Simulation summary

Formula; Space group; System; Method; N(E) within ~0.2 eV of EF [states/eV per atom]; Spin polarization P close to the Fermi level [%]; Maximum local spin moment [μ_B]; Drude ħω_p (rms average over x, y and z) [eV]; Drude plasma frequency for light polarized in the basal plane [eV]; c-axis Drude plasma frequency [eV]
NiLi; R3̄m; on the lattice of MgNi; DFT (r2SCAN); 0.479; -42.59; 0.657; 4.932; 5.637; 3.072